Simulation summary

Q: What does DFT-HSE06 give for KNp<sub>2</sub>Te<sub>6</sub> in Immm?
A: The magnetic moment per atom is 0.67 μB/atom.

Q: What does DFT-r2SCAN give for ZrV<sub>2</sub>Se<sub>4</sub> in Cm?
A: The magnetic moment per atom is 0.00 μB/atom.

Q: What does DFT-HSE06 give for Ti<sub>2</sub>Co<sub>2</sub>Pd<sub>2</sub>GaAl in P-4m2 (on the lattice of Mn2Co2Pd2GaAl)?
A: The magnetic moment per atom is 0.49 μB/atom.

Task: estimate the DFT-r2SCAN result for La<sub>5</sub>TiSe<sub>4</sub> in I4/m.
Answer: magnetic moment per atom 0.58 μB/atom

Q: What does TM give for MnMoF6 in P63/mmc?
A: The magnetic moment per atom is 0.86 μB/atom.

Task: estimate the DFT-PBEsol result for Ca<sub>2</sub>Ti<sub>2</sub>As<sub>2</sub>OCl<sub>2</sub> in I4/mmm (+1.5% biaxial strain in the (001) plane).
Answer: magnetic moment per atom 0.00 μB/atom

Q: What does HLE17 give for NiVO<sub>4</sub> in P2/c?
A: The magnetic moment per atom is 0.17 μB/atom.

Task: estimate the DFT-PBEsol result for Mo<sub>2</sub>IrCo<sub>5</sub> in Amm2.
Answer: magnetic moment per atom 0.19 μB/atom